Calculated properties

Q: What does PBEsol give for orthorhombic ZrPd$_2$ [Fmmm, No. 69]?
A: The density of states N(E) averaged over approximately E$_F$ ± 0.4 eV is 0.560 states/eV per atom and the maximum zone-centre vibrational frequency of the computational cell is 202.8 1/cm.

Task: estimate the HSE06 result for monoclinic Sr$_5$CaAg$_4$Zn$_2$ [C2/m, No. 12] (pressure: 2 GPa).
Answer: density of states N(E) averaged over approximately E$_F$ ± 0.4 eV 0.665 states/eV per atom

Q: What does r2SCAN+D3(BJ) give for GeAs [C2/m]?
A: The density of states N(E) averaged over approximately E$_F$ ± 0.4 eV is 0.047 states/eV per atom.

Q: What does PBEsol give for NiAl2 [Pnnm] (on the lattice of NiSi2)?
A: The density of states N(E) averaged over approximately E$_F$ ± 0.4 eV is 0.486 states/eV per atom and the maximum zone-centre vibrational frequency of the computational cell is 473.4 1/cm.

Q: What does LDA give for trigonal Ga$_2$AlN$_2$As [P3m1, No. 156] (pressure: 2 GPa)?
A: The density of states N(E) averaged over approximately E$_F$ ± 0.4 eV is 0.138 states/eV per atom.

Q: What does rev-vdW-DF2 give for orthorhombic TaNb$_5$AsBi$_5$ [Imm2, No. 44]?
A: The density of states N(E) averaged over approximately E$_F$ ± 0.4 eV is 0.440 states/eV per atom.

Task: estimate the r2SCAN result for cubic CoAl$_2$ [Fm$\bar{3}$m, No. 225].
Answer: density of states N(E) averaged over approximately E$_F$ ± 0.4 eV 0.578 states/eV per atom, G$_{Hill}$ 53.54 GPa, VRH Young's modulus 140.8 GPa, elastic constant C$_{11}$ 206.9 GPa, elastic constant C$_{12}$ 87.30 GPa and elastic constant C$_{44}$ 49.72 GPa

Task: estimate the AM05 result for monoclinic CoFe$_4$ [C2/m, No. 12] (remark: doubtful).
Answer: density of states N(E) averaged over approximately E$_F$ ± 0.4 eV 1.558 states/eV per atom, degree of spin polarisation around E$_F$ 1.18 % and maximum local spin moment 1.340 Bohr magnetons

Q: What does HISS give for trigonal LiPd$_2$Au$_9$ [P$\bar{3}$m1, No. 164]?
A: The density of states N(E) averaged over approximately E$_F$ ± 0.4 eV is 0.237 states/eV per atom.

Q: What does HSE06 give for tetragonal HfTaO$_4$ [I4$_1$md, No. 109] (remark: doubtful: the run may have ended in a false, metastable or unconverged electronic or spin state)?
A: The density of states N(E) averaged over approximately E$_F$ ± 0.4 eV is 0.335 states/eV per atom.

Q: What does MS-B86bl give for Cr6PdPtN2 [Fm-3m]?
A: The density of states N(E) averaged over approximately E$_F$ ± 0.4 eV is 1.218 states/eV per atom.

Task: estimate the r2SCAN+D3(BJ)-ATM result for rhombohedral Pt$_3$O$_8$ [R$\bar{3}$, No. 148].
Answer: density of states N(E) averaged over approximately E$_F$ ± 0.4 eV 0.590 states/eV per atom

Task: estimate the SOGGA11 result for tetragonal Ni$_5$PdSn$_2$ [I4/mmm, No. 139].
Answer: density of states N(E) averaged over approximately E$_F$ ± 0.4 eV 1.034 states/eV per atom and alloy formation enthalpy from the Pm$\bar{3}$m parent compounds Pd$_3$Sn and Ni$_3$Sn 9.738 meV per atom

Q: What does vdW-DF3-opt1 give for trigonal Ti$_2$Mo$_2$Se$_5$Te$_3$ [P3m1, No. 156] (+3% biaxial (0001) strain at constant perpendicular cell length)?
A: The density of states N(E) averaged over approximately E$_F$ ± 0.4 eV is 0.392 states/eV per atom, the strain-induced change in total energy is 17.56 meV per atom and the mean in-plane stress (negative in compression) is 4.034 GPa.

Task: estimate the HSE06 result for monoclinic SnPbGe$_2$CSi$_3$ [Pm, No. 6] (remark: doubtful).
Answer: density of states N(E) averaged over approximately E$_F$ ± 0.4 eV 0.212 states/eV per atom

Task: estimate the HSE12 result for tetragonal Pd$_4$Te [P$\bar{4}$2$_1$c, No. 114].
Answer: density of states N(E) averaged over approximately E$_F$ ± 0.4 eV 0.284 states/eV per atom

Task: estimate the r2SCAN result for monoclinic Ag$_3$Cu$_2$ [C2/m, No. 12].
Answer: density of states N(E) averaged over approximately E$_F$ ± 0.4 eV 0.266 states/eV per atom and maximum zone-centre vibrational frequency of the computational cell 181.6 1/cm

Q: What does r2SCAN+SOC give for cubic HfZr$_3$Ru$_4$Sb$_4$ [P$\bar{4}$3m, No. 215]?
A: The density of states N(E) averaged over approximately E$_F$ ± 0.4 eV is 1.049 states/eV per atom and the alloy formation enthalpy from the F$\bar{4}$3m parent compounds HfRuSb and ZrRuSb is -0.258 meV per atom.

Q: What does HSE06 give for Ta2TiN3 [P-62c]?
A: The density of states N(E) averaged over approximately E$_F$ ± 0.4 eV is 0.190 states/eV per atom.

Task: estimate the LDA result for cubic Sc$_3$NiAl$_4$ [Im$\bar{3}$m, No. 229].
Answer: density of states N(E) averaged over approximately E$_F$ ± 0.4 eV 0.677 states/eV per atom and maximum zone-centre vibrational frequency of the computational cell 382.9 1/cm

Q: What does HSE06 give for IrRh2Si2 [C2/m]?
A: The density of states N(E) averaged over approximately E$_F$ ± 0.4 eV is 0.187 states/eV per atom and the alloy formation enthalpy from the P$\bar{3}$m1 parent compounds Ir$_3$Si$_2$ and Rh$_3$Si$_2$ is 9.562 meV per atom.

Task: estimate the PBEsol result for Mg2HfZr7Zn2 [I4mm].
Answer: density of states N(E) averaged over approximately E$_F$ ± 0.4 eV 0.924 states/eV per atom, G$_{Hill}$ 31.89 GPa, VRH Young's modulus 84.37 GPa, maximum zone-centre vibrational frequency of the computational cell 229.0 1/cm, alloy formation enthalpy from the P4/mmm parent compounds MgZr$_4$Zn and MgHf$_4$Zn -0.292 meV per atom and isotropic Poisson ratio (VRH) 0.323

Q: What does r2SCAN give for cubic Mn$_3$InC [Pm$\bar{3}$m, No. 221]?
A: The density of states N(E) averaged over approximately E$_F$ ± 0.4 eV is 0.478 states/eV per atom, the degree of spin polarisation around E$_F$ is -40.37 % and the maximum local spin moment is 3.240 Bohr magnetons.

Task: estimate the HSE06 result for orthorhombic CaCoAuGe$_2$ [F222, No. 22].
Answer: density of states N(E) averaged over approximately E$_F$ ± 0.4 eV 0.282 states/eV per atom, degree of spin polarisation around E$_F$ -3.25 % and maximum local spin moment 1.999 Bohr magnetons

Task: estimate the PBEsol result for MnIrBr₆ [R-3].
Answer: density of states N(E) averaged over approximately E$_F$ ± 0.4 eV 0.570 states/eV per atom, maximum zone-centre vibrational frequency of the computational cell 212.5 1/cm and maximum local spin moment 3.898 Bohr magnetons

Task: estimate the PBEsol result for Ta3As5 [Cmcm].
Answer: density of states N(E) averaged over approximately E$_F$ ± 0.4 eV 0.481 states/eV per atom

Q: What does PBEsol give for tetragonal Ti$_2$Si [I4/mcm, No. 140]?
A: The density of states N(E) averaged over approximately E$_F$ ± 0.4 eV is 0.664 states/eV per atom.

Task: estimate the PBEsol+SOC result for tetragonal NbVAu$_2$ [P4/mmm, No. 123].
Answer: density of states N(E) averaged over approximately E$_F$ ± 0.4 eV 1.087 states/eV per atom

Task: estimate the TM result for tetragonal Pt$_4$Ag$_6$LiAu [I4/mmm, No. 139] (remark: doubtful).
Answer: density of states N(E) averaged over approximately E$_F$ ± 0.4 eV 0.453 states/eV per atom

Q: What does PBEsol give for Zr4CuPd3Al4 [P2/m]?
A: The density of states N(E) averaged over approximately E$_F$ ± 0.4 eV is 0.919 states/eV per atom, the degree of spin polarisation around E$_F$ is 4.09 %, the G$_{Hill}$ is 73.61 GPa, the VRH Young's modulus is 188.7 GPa, the maximum zone-centre vibrational frequency of the computational cell is 438.2 1/cm and the maximum local spin moment is 0.278 Bohr magnetons.

Task: estimate the r2SCAN result for tetragonal Cd$_2$SnGeAs$_4$ [I$\bar{4}$2m, No. 121].
Answer: density of states N(E) averaged over approximately E$_F$ ± 0.4 eV 0.121 states/eV per atom

Q: What does PBEsol+U give for cubic barium nickel trioxide [Pm$\bar{3}$m, No. 221]?
A: The density of states N(E) averaged over approximately E$_F$ ± 0.4 eV is 0.598 states/eV per atom and the maximum local spin moment is 1.319 Bohr magnetons.